DFT results

Calculations on SiF₂I₂ on the Si-terminated IrSi(011) surface (axes b < a < c) with rev-vdW-DF2 yield a d(F–Si) in the adsorbate of 1.59 Å and a d(Si–I) in the adsorbate of 2.44 Å.